| Formula | Space group | Method | K0 [GPa] | experiment |
|---|---|---|---|---|
| Mn3Pd4In | Pmma | DFT (r2SCAN) | 133 | - |
| Na1 O3 Ru1 | Pnma, no. 62 | DFT (r2SCAN) | 160 | - |
| CuMgNi2O4 | I4/mmm | r2SCAN+U | 193 | - |
| c-boron phosphide | - | DFT (r2SCAN) | 169 | bulk modulus 175 GPa (polycrystal, 298 K) |
| Au1 Mn2 Pd1 | I4/mmm, no. 139 | DFT (r2SCAN) | 133 | - |
| S2 Se1 Sr1 | P-421m, no. 113 | r2SCAN+rVV10 | 46 | - |
| B8 Lu1 Rh8 Y1 | P-4m2, no. 115 | DFT (r2SCAN) | 246 | - |
| TmScS3 | R3c | DFT (r2SCAN) | 84 | - |
| Ba3 Ir2 O9 | R-3m, no. 166 | DFT (r2SCAN) | 104 | - |
| Al1 C2 Nb4 | Cmcm, no. 63 | DFT (r2SCAN) | 215 | - |
| Fe3 Mn1 Ti2 | R-3m, no. 166 | DFT (r2SCAN) | 131 | - |
| ordered Cs1.5Rb0.5PbSn0.5Si0.5 | Cc, no. 9 | r2SCAN+rVV10 | 13 | - |